First-principles data

[r²SCAN+rVV10] Tl2Te [P-3m1], (0001) surface: surface formation energy = 0.25 J m⁻²